La₃Ru₂Pb₃ in C2/m | DFT-r2SCAN | N(E) within ~0.2 eV of E_F: 0.542 states/eV per atom | isotropic shear modulus μ (Hill approximation): 27.39 GPa | VRH-averaged elastic modulus E: 72.27 GPa | ν_VRH: 0.320 | polycrystalline longitudinal sound velocity: 3.290 km/s | polycrystalline shear wave velocity: 1.694 km/s
Fe₃Co₂Zn₃ in R3m, at 3 GPa | optPBE-vdW | N(E) within ~0.2 eV of E_F: 0.842 states/eV per atom | spin polarisation of the electronic states near the Fermi level: -58.57 % | maximum local spin moment: 2.419 Bohr magnetons
ordered Sn₁.₅Si₁.₅N₄ in R3 | PET-OMat-S (machine-learned potential) | isotropic shear modulus μ (Hill approximation): 80.55 GPa | VRH-averaged elastic modulus E: 208.9 GPa | c11: 270.5 GPa | c12: 94.45 GPa | c13: 113.1 GPa | c33: 382.9 GPa
SrTlO6I in P312, -3% uniaxial strain along [1-100] | PET-OMAD-S+D3(BJ) (machine-learned potential) | strain energy per atom: 3.813 meV per atom | uniaxial stress (+ tensile, − compressive): -2.535 GPa